At the GGA-PBEsol level, Al5 Co4 Pd1(101) surface (No. 123) (11.0 Å thick film) shows a surface energy of 2.8 J/m².
According to HSE06 hybrid DFT, As3 B1 Ga4 Sb2(11-20) surface (No. 160) (6.0 Å thick film) (remark: doubtful: it includes the strain energy of another functional's geometry) has a surface energy of 0.7 J/m².
According to r2SCAN meta-GGA, Al1 B3 N4(11-20) surface (No. 160) (4.0 Å thick film) has a surface energy of 2.0 J/m².
According to vdW-DF3-opt2, the (111) surface of Y2Ni6B (Fm-3m) (13.4 Å film) (remark: doubtful: it includes the strain energy of another functional's geometry) has a surface energy of 1.5 J/m².
At the r2SCAN+rVV10 level, F2 O1 Pb2(100) surface (No. 137) (16.3 Å thick film) shows a surface energy of 0.5 J/m².
According to optB88-vdW, Ga1 In4 P5(100) surface (No. 82) (9.1 Å thick film) (remark: doubtful: it includes the strain energy of another functional's geometry) has a surface energy of 0.9 J/m².
At the HSEsol level, Mo8 Nb3 W1(001) surface (No. 71) (4.7 Å thick film) (remark: doubtful: it includes the strain energy of another functional's geometry) shows a surface energy of 4.2 J/m².
According to EAM (force field), Ag3 Au1(001) surface (No. 63) (7.1 Å thick film) has a surface energy of 0.9 J/m².